Calculations on the second transition state in the aqueous cleavage of the Si-O bond of SiH2(OSiH3)-OSiH3 (a cluster model of hydrogen silsesquioxane) by HF with H3O⁺ (3 further explicit waters, etchant at 1 mol/L, its parts already together, associative path; at this point: 2 H transfers) with B3LYP-D4/C-PCM yield a distance between the central Si and the leaving O of 1.684 Å and an imaginary frequency magnitude of 164 cm^-1.
Calculations on a Zn atom (bonded to 5 O; 3.24 Å from the defect) at an O vacancy (charge +2; the missing O was bonded to 2 In and 2 Ga; nearest metals In at 2.2 Å, In at 2.5 Å, Ga at 2.5 Å, Ga at 2.6 Å and In at 3.0 Å) in amorphous 2:1:1 indium-gallium-zinc oxide with HSE06 on r²SCAN geometries (remark: such values missed their lab check; a learned potential made the glass; includes a lasting rearrangement of the glass) yield a ⁶⁷Zn NMR quadrupolar coupling parameter C_Q of 19.6 MHz.
With HSE06 on r²SCAN geometries, we obtain for a Zn atom (bonded to 4 O at 1.93 to 2.11 Å) (the lower in coupling of 2 such) in amorphous 1:1:2 indium-gallium-zinc oxide (quenched sample no. 4, free of defects) (remark: such values missed their lab check; a learned potential made the glass) a ⁶⁷Zn NMR quadrupolar coupling parameter C_Q of -25.8 MHz.
With r2SCAN meta-GGA, we obtain for the Σ33(225)[1-10] STGB in an fcc aluminum bicrystal (remark: a lower structure may exist; may depend on the cell's size) a largest interstitial void radius, measured to the nearest nucleus of 2.14 Å.
Calculations on a free pair of neutral strontium and technetium atoms (lowest-lying state found, rV(r)/(Z_1Z_2) in atomic units) with scalar-relativistic r²SCAN (remark: not checked against measurements; r2SCAN's free Tc atom has a configuration that isn't the lowest in CCSD(T)) yield a screening function at r = 1.6 Å of 0.000731, a screening function at r = 1.8 Å of 0.000258, a screening function at r = 2 Å of 5.12e-05, a screening function at r = 2.2 Å of -5.07e-05 and a screening function at r = 2.4 Å of -0.000104.
With ωB97M-V//r²SCAN+rVV10, we obtain for the reaction O-H* + SiMe3(NC4H8) → O-SiMe3* + pyrrolidine (first ligand exchange) on α-cristobalite SiO2(101) with 4.9 single silanols per nm² (1.63 nm² cell) (remark: r2SCAN+rVV10 missed its lab check on barriers; a higher saddle may lie on the way; a lower path may exist) a transition-state energy relative to the adsorbed state of 0.41 eV and an E_TS − E(separated reactants) of -0.64 eV.
With r²SCAN+rVV10, we obtain for the removal of one surface atom as SiI2(g) on Si(100) 2×1 with both atoms of every dimer bearing one H, and I in place of 5.1 H per nm² (lateral cell area of 1.18 nm²) (remark: not checked against measurements; an upper bound) an E_removal (easiest site found, any ligands from the surface) of 5.82 eV.
Calculations on the transition state of the gas-phase reaction Hf(MeCp)2(CH3)2 + cyclo[OSiH2OSiH2OSiH2] → Hf(OSiH2OSiH2OSiH2CH3)(MeCp)2(CH3) (singlet path; second reactant: a molecular model of a siloxane ring of three Si; surface modeled: silica) with ωB97X-D3(BJ) yield a Hf···C separation in the bond undergoing cleavage of 2.51 Å, a Hf-C Mayer bond order (breaking bond) of 0.64, a Si···O separation in the bond undergoing cleavage of 1.70 Å, a Si-O Mayer bond order (breaking bond) of 0.82, a forming Hf–O bond length of 2.30 Å and a Mayer bond order of the forming Hf-O bond of 0.24.
Calculations on atomic F adsorbed on hydroxylated wurtzite ZnO(10-10), with 3.0 terminal OH, 3.0 bridging OH and 3.0 H2O per nm² (coverage of 0.75 nm⁻²) with r²SCAN+rVV10 (remark: a self-trapped state could be lower; the gap nearly closes, so it's sensitive to the cell and method) yield a Q_Bader(adsorbate), net of -0.77 e, a vacuum level shift upon adsorption of 0.53 eV and a size of the Hirshfeld-partitioned spin moment on the adsorbed species of 0.03 Bohr magnetons.
Calculations on 3C-SiC (F-43m) with Al on 0.926% of the Si sites (4.5×10²⁰ cm⁻³) (periodic array of neutral dopants, at the undoped r2SCAN lattice, no spin-orbit coupling) with r2SCAN meta-GGA (remark: the same calculation in HSE06 missed its lab check) yield an optical effective mass of holes m*_opt of 0.730 m_e and a ħω_p of 0.920 eV.
With rev-vdW-DF2, we obtain for adsorbed Si(CH₃)₂(OC(CH₃)(CHC(CH₃)(O))) on molybdenum (110) a longest Si-C bond length in the adsorbate of 1.91 Å.
Calculations on the gas-phase reaction Zr(NH2)(OMe)3 → Zr(NH2)(OMe)2 + OMe with a collision-limit estimate on ωB97M-V//PBE0-D3(BJ) (remark: not checked against measurements) yield an upper limit of log10 k∞ (k∞ in s⁻¹) at 200 °C of -32.1, an upper limit of log10 k∞ (k∞ in s⁻¹) at 300 °C of -23.1 and an upper limit of log10 k∞ (k∞ in s⁻¹) at 400 °C of -16.8.
With LAK on r²SCAN geometries, we obtain for a Zn atom (bonded to 4 O; 3.60 Å from the defect) at an O vacancy holding two H (charge +2; as one H on metal and a hydroxyl; the missing O was bonded to 2 In and 2 Zn; nearest metals In at 1.9 Å, In at 2.1 Å, Zn at 2.4 Å, Zn at 3.1 Å and Ga at 3.6 Å) in low-density non-crystalline InGaZnO₄ (mass density 5.53 g/cm³) (remark: such values missed their lab check; a learned potential made the glass) a ⁶⁷Zn NMR quadrupolar coupling parameter C_Q of 35.8 MHz.
Calculations on cubic indium monoantimonide (InSb) [F-43m] with RPBE yield a unit cell dimension a of 6.716 Å. Experiment gives it a = 6.479 Å (298 K).
With RPBE, we obtain for W/Ru(0001) (single adatom, 1.5% biaxial tensile strain) (remark: the same calculation in r2SCAN+rVV10 missed its lab check on metal adatoms) an atomic adsorption energy with respect to the isolated atom (negative means binding) of -6.435 eV.
With ωB97M-V//PBE0-D3(BJ), we obtain for the gas-phase reaction [Zn(NEt2)2]2 → 2 Zn(NEt2)2 (remark: not checked against measurements) a reaction enthalpy for dissociation at 298 K of 143.5 kJ/mol, a Gibbs free energy of reaction at 298 K and 1 bar of 79 kJ/mol, a Gibbs free energy of reaction at 500 K and 1 bar of 36 kJ/mol and a Gibbs free energy of reaction at 700 K and 1 bar of -6 kJ/mol.
Calculations on hexagonal NaHg₂ [P6/mmm] with r²SCAN + Boltzmann transport with electron-phonon scattering (remark: this method missed its lab check on Hall coefficients for a constant mean free path; the lattice has imaginary phonons at 295 K in one or more functionals) yield an ordinary low-field Hall coefficient R_H for B ∥ a at 295 K (negative for electrons) of -1.46 ×10⁻¹⁰ m³/C, an ordinary Hall coefficient R_0 in the low-field limit (T = 295 K, H ∥ c, negative for electrons) of -3.64 ×10⁻¹⁰ m³/C, a directional mean of the ordinary Hall coefficient for ω_cτ ≪ 1 at 295 K (R_H < 0 for electrons) of -2.19 ×10⁻¹⁰ m³/C and a phonon-limited Hall mobility at 295 K from direction-averaged transport coefficients of 9.7 cm2/V·s.
Calculations on perovskite SrTiO3 with 1 Y for Ti and 1 Nb for Ti in 4 formula units (lowest arrangement found, stress-free, space group P1, pseudocubic axes a ≤ b ≤ c) with DFT-LDA (remark: the same calculation in r2SCAN+rVV10 missed its lab check; the cell is polar, so this may be a frozen ferroelectric's response; omits the quantum motion that keeps real SrTiO3 non-polar) yield a polar soft-mode frequency ω_SM along a of 55 cm^-1, a frequency of the soft mode polarized along b of 89 cm^-1, a soft-mode frequency (E ∥ c) of 70 cm^-1, a fraction of the a-axis ionic permittivity due to the soft mode of 0.12, a fractional soft-mode contribution to ε_ion along b of 0.13 and a soft-mode fraction of the ionic dielectric tensor component ε_ion,cc of 0.22.
With B2GP-PLYP-D3(BJ)//ωB97X-D3(BJ), we obtain for the dissociation of MoO₂ClI into MoO₂I and Cl in the gas phase (remark: not checked against measurements) a BDE(0 K) of 4.39 eV.
Calculations on a free-standing (001) film of 8 cation layers cut from polar orthorhombic (Pca21) ZrO2 (polar axis c, with 2 × (O replaced by 2 F) on each face per 27 Å² cell, faces named by its polarization as cut) with one-shot HSE06 on r²SCAN+rVV10 orbitals and geometries (remark: not checked against measurements; the film left that phase as it relaxed, and what it became depends on the search; the k-mesh can miss a band edge) yield an ionization energy I at the face with positive polarization charge of 8.63 eV, an IP (P⁻ surface) of 8.62 eV, an E_ea (positively polarised face) of 3.00 eV, a χ (P⁻ surface) of 2.99 eV and a calculated E_g (counting any surface states) of 5.6 eV.
Calculations on a substitutional ruthenium impurity at the aluminum site (RuAl) in CuAu-ordered GaAlAs₂ (ordered alloy) with r²SCAN with HSE06 band edges (remark: less sure for a partly filled d or f shell; a charge may not be stable) yield a (2−/−) charge transition level above the VBM of 1.74 eV and a (2−/−) charge transition level below the CBM of 0.10 eV.
With r²SCAN+rVV10//rev-vdW-DF2, we obtain for MoOI₃ adsorbed on the Si-terminated Mo₃Si(110) surface (remark: the same calculation in rev-vdW-DF2 missed its lab check on binding energies) a ΔG_ads (harmonic approximation, 200 °C, 10 Pa) of -2.71 eV, a ΔG_ads (harmonic approximation, 300 °C, 10 Pa) of -2.39 eV and a ΔG_ads (harmonic approximation, 400 °C, 10 Pa) of -2.07 eV.
With RPBE//rev-vdW-DF2, we obtain for dissociation of adsorbed SiF₃CH₃ into SiF₂CH₃* and F* on Si-terminated CoSi₂(111) (remark: the reactant is unbound in this method, so this means little) a transition-state energy relative to the adsorbed reactant of 1.42 eV.
With DFT (PBEsol), we obtain for interstitial Ni in zinc-blende AlAs [F-43m] (neutral) (remark: rough, as an atom is too loosely held to be harmonic) a Ni–As stretching force constant for the 3 nearest As neighbors of 3.6 eV/Å², a Ni–Al stretching force constant for the 3 nearest Al neighbors of 2.1 eV/Å² and a Ni–As stretching force constant for the 4th nearest As atom of -0.1 eV/Å².
With RPBE//rev-vdW-DF2, we obtain for the reaction RhCl(CO)2* + B* → Rh(CO)2* + BCl* on Rh(111) an activation energy E_a (reference: reactants adsorbed separately) of 0.19 eV.
With r²SCAN+rVV10, we obtain for a surface Ti atom (bonded to 2 H and 8 Si; level with the adsorbate-free surface's top heavy atom) beside intact adsorbed H2 on bare TiSi₂ (001) substrate (C54 phase) (surface coverage 0.64 nm⁻²) (remark: the thin slab distorts; the surface is metastable, as it has a lower form) a smallest bond length d(Ti–H) of 2.03 Å, a d_max(Ti–H) of 2.04 Å, a smallest bond length d(Ti–Si) of 2.53 Å and a d_max(Ti–Si) of 2.86 Å.
Calculations on P42/nmc HfO₂ containing 3.12 cation% Y, 3.12 cation% Gd and compensating vacancies on 1.56% of O sites (zero pressure, one Hf₃₀YGdO₆₃ SQS) with r²SCAN+rVV10 yield a mean Born effective charge on Y atoms of 3.96 e, a mean Born effective charge on Hf atoms of 5.25 e, a mean Born effective charge on Gd atoms of 4.04 e and a mean Born effective charge on O atoms of -2.63 e.
Calculations on gold in an interstitial position (Auᵢ) in ferroelectric orthorhombic hafnium(IV) oxide (in the most stable geometry along its diffusion pathway) with HSE06 hybrid DFT (remark: a rival form or path lies close; not checked against measurements) yield a relaxation volume in charge state +3 with the Fermi level at the valence band maximum of 25.0 Å³ and a trace of the relaxation volume tensor for q = +3, E_F at the CBM of 29.2 Å³.
Calculations on the gas-phase ion-pair formation e⁻ + OsCp → Os⁺ + Cp⁻ + e⁻ with CCSD(T)//ωB97X-D3(BJ) (remark: not checked against measurements; some of this molecule's thresholds have a large triples correction; a structure keeps a stray imaginary mode) yield an E_th (thermochemical, 0 K) of 9.93 eV.
With optB88-vdW//rev-vdW-DF2, we obtain for dissociation of adsorbed SiClF into SiCl* and F* on Si-terminated Mo₅Si₃(110) (remark: the same calculation in rev-vdW-DF2 missed its lab check) a transition-state energy relative to the adsorbed reactant of 0.87 eV.
Calculations on gaseous C2F5COF (name: pentafluoropropionyl fluoride) with ωB97M-V without VV10//ωB97X-D3(BJ) yield a μ of 0.80 D and an α_iso (static, electronic) of 6.75 Å³.
With harmonic transition-state theory on optB88-vdW//rev-vdW-DF2, we obtain for dissociation of adsorbed AlCl₂F into AlCl₂* and F* on Al-terminated Al₃Ti(110) (remark: the same calculation in rev-vdW-DF2 missed its lab check on barriers) a log10 of the forward rate constant in s⁻¹ at 200 °C of 6.7, a log10 of the forward rate constant in s⁻¹ at 300 °C of 7.9, a log10 of the forward rate constant in s⁻¹ at 400 °C of 8.7, a lg(k_rev/s⁻¹) at 300 °C, site-normalised, unit coverages of 11.3 and a log₁₀ of the surface reaction probability per collision from the gas phase at 300 °C of 0.0.